Q: What does mBEEF give for tetragonal Zr₂HfYN (No. 123) (on the lattice of ScHfZr2N)?
A: The density of states within about 0.2 eV of the Fermi level is 0.885 states/eV per atom.

Q: What does r2SCAN give for La2AuSi (Pmmm)?
A: The density of states within about 0.2 eV of the Fermi level is 0.627 states/eV per atom, the mean Fermi velocity is 3.986 10⁵ m/s, the Drude plasma energy (mean over directions) is 3.885 eV and the resistivity times mean free path, ρλ (mean over directions) is 19.57 10⁻¹⁶ Ω m².

Q: What does r2SCAN+SOC give for Ba2SrCaAu (P4/mmm)?
A: The density of states within about 0.2 eV of the Fermi level is 0.816 states/eV per atom.

Task: estimate the r2SCAN+SOC result for hexagonal InTi₂C (No. 194) (-2.25% uniaxial strain along [0001], other dimensions held).
Answer: density of states within about 0.2 eV of the Fermi level 0.289 states/eV per atom, energy relative to the unstrained cell 6.666 meV/atom and uniaxial stress, positive in tension -6.464 GPa

Q: What does MVS give for orthorhombic AlGa₃NAs₃ (No. 25)?
A: The density of states within about 0.2 eV of the Fermi level is 0.011 states/eV per atom.

Q: What does HSEsol give for tetragonal Bi₄GaIn₃ (No. 115)?
A: The density of states within about 0.2 eV of the Fermi level is 0.030 states/eV per atom.

Q: What does PBEsol give for cubic TaSc₆SbO₂ (No. 225) (on the lattice of Sc6TaNbO2)?
A: The density of states within about 0.2 eV of the Fermi level is 1.154 states/eV per atom.

Task: estimate the PBEsol result for tetragonal ZnFe₂Ti₃ (No. 123) (at 7.5 GPa).
Answer: density of states within about 0.2 eV of the Fermi level 0.454 states/eV per atom

Task: estimate the r2SCAN result for cubic CuRuP (No. 216) (on the lattice of RuPdP).
Answer: density of states within about 0.2 eV of the Fermi level 0.513 states/eV per atom and mean Fermi velocity 6.086 10⁵ m/s

Q: What does r2SCAN-L give for tetragonal BaSi₂ (No. 141)?
A: The density of states within about 0.2 eV of the Fermi level is 0.331 states/eV per atom.

Q: What does r2SCAN give for Hf3SiC (Pm-3m)?
A: The density of states within about 0.2 eV of the Fermi level is 0.723 states/eV per atom.

Task: estimate the PBEsol result for RhNi2Zn3 (P4/mmm).
Answer: density of states within about 0.2 eV of the Fermi level 0.348 states/eV per atom, shear modulus (Hill average) 65.56 GPa, Young's modulus (Hill average) 175.5 GPa, elastic constant C11 210.6 GPa, elastic constant C12 177.2 GPa and elastic constant C13 151.7 GPa